{"compound": "C16H6N4O4", "space_group": "P21, no. 4", "system": "at 6 GPa", "method": "PBE0", "theoretical lowest direct bandgap [eV]": 2.644}
{"compound": "C12H4Br4O2", "space_group": "P21/c, no. 14", "system": "at 6 GPa", "method": "HSE06+D3(BJ)", "theoretical lowest direct bandgap [eV]": 1.439}
{"compound": "BiNO2F6", "space_group": "Cmmm, no. 65", "method": "PBE0", "theoretical lowest direct bandgap [eV]": 6.072}
{"compound": "calcium disulfide", "space_group": "Pa-3, no. 205", "method": "rev-vdW-DF2", "theoretical lowest direct bandgap [eV]": 2.574}
{"compound": "InAl2P3", "space_group": "C2/m, no. 12", "system": "at 1.5 GPa", "method": "TM", "theoretical lowest direct bandgap [eV]": 0.663}
{"compound": "Ca4SnTe5", "space_group": "I4/mmm, no. 139", "method": "DFT (PBEsol)", "theoretical lowest direct bandgap [eV]": 0.656}
{"compound": "MgCd5O6", "space_group": "P31m", "method": "hybrid DFT (HSE06)", "theoretical lowest direct bandgap [eV]": 1.585}
{"compound": "As4S2TeSeCl4", "space_group": "Cm, no. 8", "method": "M06-SX", "theoretical lowest direct bandgap [eV]": 2.129}
{"compound": "Cd5S3Se2", "space_group": "Cm", "method": "PBE0", "theoretical lowest direct bandgap [eV]": 2.448}
{"compound": "GaSiGe2C3N", "space_group": "Pm, no. 6", "method": "hybrid DFT (HSE06)", "theoretical lowest direct bandgap [eV]": 3.973, "m_h* (harmonic average over directions) [m_e]": 0.535}
{"compound": "Na4NiPtSe4", "space_group": "Cm, no. 8", "method": "HSEsol", "theoretical lowest direct bandgap [eV]": 2.283}
{"compound": "Si", "space_group": "C2/m", "system": "+3.6% biaxial strain in the (010) plane", "method": "hybrid DFT (HSE06)", "theoretical lowest direct bandgap [eV]": 1.604, "m_h* (harmonic average over directions) [m_e]": 0.269, "E_strain [meV per atom]": 33.30, "average in-plane normal stress (+ tensile, − compressive) [GPa]": 6.751, "experiment": "unstrained Si (diamond, Fd-3m): hole mass = 0.5 m_e (298 K); unstrained Si (phase not stated): smallest direct gap = 3.4 eV (4.2 K, at Γ point)"}